Within hybrid DFT (HSE06), a (010)-oriented Na3La2B3O9 surface in Amm2, #38 (top layer LaB, then O, from the bulk band edges) is found to have an electron affinity (EA) of -0.71 eV. The neutral point defect Vac_Zr in ZrCuSi2 (zirconium copper silicide) in P4/nmm, #129 (Zr-rich limit) was studied in DFT (r2SCAN), where its unrelaxed E_form equals 5.19 eV and its net moment change equals 0.0 Bohr magnetons.